DFT results

According to r2SCAN with semicore states, a Zn atom (bonded to 4 O at 1.89 to 2.09 Å) in a-InGaZnO4 (cooling rate 270 K/ps) (defect-free, melt-quenched sample 1) (remark: such values missed their lab check; a learned potential made the glass) has a ⁶⁷Zn NMR quadrupolar coupling parameter C_Q of -26.9 MHz.